| formula | space group | theory | remark | result |
|---|---|---|---|---|
| hexagonal NbYB₄ | P6/mmm | DFT-r2SCAN | - | bulk modulus 222 GPa |
| monoclinic Hf₃YS₆ | C2/m | r2SCAN+rVV10 | - | magnetic moment 0.00 μB/atom |
| TiSn2SiO6 | R3m | DFT-HSE06 | without LO-TO splitting | highest zone-center phonon 826 cm-1 |
| rhombohedral W₃TeO₁₂ | R3̄ | r2SCAN+U, of the electrons alone, at long wavelengths | - | birefringence 0.013; refractive index 2.456 |